Simulation summary

Formula; Space group; Case; Theory; Remark; Vertical emission energy if radiative (electron capture at charge +1) [eV]; Vertical photoionization energy (electron release from charge 0) [eV]; Vertical emission energy if radiative (hole capture at charge 0) [eV]; Vertical photoionization energy (hole release from charge +1) [eV]
alpha-Al2O3; R-3c, rhombohedral; mercury substituting for aluminum (Hg(Al)), μ_tot(q = +1) = 2 μB, μ_tot(q = 0) = 1 μB; r2SCAN; such energies were too low in their lab check; 5.19; 6.96; 0.19; 1.96
4H-CSi; -; pair made of an oxygen interstitial and a silicon antisite on the carbon site (O(i)–Si(C)), C(k) site, total magnetization 1 μ_B (q = +1) and 0 μ_B (q = 0); HSE06; "one charge is never the lowest (negative U); such energies were too low in their lab check"; 1.17; 2.71; 0.43; 1.97